Computed values

Mg2Ge3O8 [C2/m] by harmonic phonons in HSE06 (as a correction to r2SCAN's) → per-axis RMS thermal displacement of O atoms at 298 K from HSE06 0.068 Å, average vibrational frequency of oxygen atoms with the HSE06 hybrid functional 512 cm^-1
Ca3Fe2Zr2SiO12 [I41/acd] by r2SCAN+U → formation energy per atom -3.13 eV atom⁻¹